Simulation summary

Calculations on near-surface O out-diffusion in Ru(10-11) (O_sub → O_ads between lowest-energy sites, starting depth ≤ 2.15 Å, weakest-bound of 3 adatoms per cell (4.5 nm⁻²), the rest coadsorbed) with rev-vdW-DF2 + harmonic transition-state theory (remark: not checked against measurements) yield a log₁₀ k (T = 200 °C, k in s⁻¹) of 9.4, a log₁₀ k (T = 300 °C, k in s⁻¹) of 10.1 and a log₁₀ k (T = 400 °C, k in s⁻¹) of 10.5.